- Ru at the Σ3 (112)[11̄0] CTB in BCC Mo, replacing Mo, 2.74 solute atoms per nm²: r2SCAN + Landauer transport (remark: this method missed its lab check on pure metals' clean boundaries; may not be converged) specific resistance added to the clean boundary's 0.018 fΩ m², specific resistance 0.679 fΩ m², mean electron reflection probability 44.9 %, Landauer conductance per area 0.6611 ×10¹⁵ S/m²
- Σ5 (210)[001] symmetric tilt grain boundary of Cu3Au-type Al₃Sc with substitutional Ru on Sc sites, 2.68 at/nm² of solute: r2SCAN + Landauer transport (remark: this method missed its lab check on pure metals' clean boundaries; may not be converged) specific resistance added to the clean boundary's 0.42 fΩ m², specific resistance 1.95 fΩ m², mean electron reflection probability 52.9 %, Landauer conductance per area 0.2710 ×10¹⁵ S/m²
- Si at the Σ3 (112)[1-10] symmetric tilt grain boundary in fcc Rh, substituting for Rh, 5.65 solute atoms per nm²: PBEsol + Landauer transport (remark: the same calculation in r2SCAN missed its lab check on pure metals' clean boundaries; the solute changed the boundary's structure; may not be converged) specific resistance added to the clean boundary's 0.197 fΩ m², specific resistance 0.582 fΩ m², mean electron reflection probability 57.2 %, Landauer conductance per area 0.9827 ×10¹⁵ S/m²
- high-Σ asymmetric grain boundary in fcc Cu (Σ75, 52.2°, planes (3 4̄ 0)/(2 1̄1 10)) with interstitial F, 62 sites prescreened with a machine-learned potential, this one at rank 45 from the most stable, 1.04 solute atoms per square nanometre: PBEsol + Landauer transport (remark: the same calculation in r2SCAN missed its lab check on pure metals' clean boundaries; the solute changed the boundary's structure) specific resistance added to the clean boundary's 0.115 fΩ m², specific resistance 0.310 fΩ m², mean electron reflection probability 26.6 %, Landauer conductance per area 0.8579 ×10¹⁵ S/m²
- C substituting for Si at the (101) twin boundary in C54 TiSi₂, solute coverage 1.24 nm⁻², axes a < b < c: LAK + Landauer transport (remark: the same calculation in r2SCAN missed its lab check on pure metals' clean boundaries; may not be converged) specific resistance added to the clean boundary's 0.034 fΩ m², specific resistance 0.998 fΩ m², mean electron reflection probability 39.2 %, Landauer conductance per area 0.3931 ×10¹⁵ S/m²
- Ta substituting for Ni at the Σ3 (112)[11̄0] symmetric tilt grain boundary in CsCl-type NiAl, 4.98 at/nm² of solute: r2SCAN + Landauer transport (remark: this method missed its lab check on pure metals' clean boundaries; may not be converged) specific resistance added to the clean boundary's 0.935 fΩ m², specific resistance 1.23 fΩ m², mean electron reflection probability 56.2 %, Landauer conductance per area 0.4584 ×10¹⁵ S/m²
- P at the symmetric tilt GB in hcp Ru with boundary plane (112̄4) and tilt axis [11̄00], interstitial solute, 1.55×10¹⁴ atoms/cm²: LAK + Landauer transport (remark: the same calculation in r2SCAN missed its lab check on pure metals' clean boundaries; may not be converged) specific resistance added to the clean boundary's -0.069 fΩ m², specific resistance 0.680 fΩ m², mean electron reflection probability 54.6 %, Landauer conductance per area 0.8029 ×10¹⁵ S/m²
- fcc Ir Σ5 (210)[001] symmetric tilt grain boundary with Sc segregant, replacing Ir, 6.05 solute atoms per nm²: PBEsol + Landauer transport (remark: the same calculation in r2SCAN missed its lab check on pure metals' clean boundaries; may not be converged) specific resistance added to the clean boundary's 0.44 fΩ m², specific resistance 0.888 fΩ m², mean electron reflection probability 64.7 %, Landauer conductance per area 0.7287 ×10¹⁵ S/m²
- interstitial O at the Σ5(310)[001] STGB in CsCl-type RuAl, 1.18 at/nm² of solute: PBEsol + Landauer transport (remark: the same calculation in r2SCAN missed its lab check on pure metals' clean boundaries) specific resistance added to the clean boundary's 0.24 fΩ m², specific resistance 2.47 fΩ m², mean electron reflection probability 76.4 %, Landauer conductance per area 0.3089 ×10¹⁵ S/m²